When a film of tetragonal PdS(001) on cubic PbSe(100) is calculated with r²SCAN+rVV10 with HSE06 band edges (remark: this method missed its lab check), the conduction offset (film less substrate) is -0.14 eV.
When In$_{2}$IrO$_{6}$ (Pnnm, No. 58) is calculated with r2SCAN, the quadrupole coupling size (Ir) is 436 MHz and the highest NQR line (Ir) is 218 MHz.
When hexagonal Pd$_{2}$Si(10$\bar{1}$0)/triclinic HfZrO$_{4}$(101) [baddeleyite (-101)] is calculated with r²SCAN+rVV10, the shortest distance across is 1.68 Å and the interface dipole is 0.80 eV.
When K replacing Ba in Ba$_{2}$OTe (P4/nmm, No. 129) (2a site at x = 0.75, y = 0.25, z = 0, growth conditions giving the lowest defect formation energy) is calculated with r²SCAN+rVV10 with HSE06 band edges (remark: further charges may be stable), the formation energy with Fermi level in mid gap is 0.45 eV.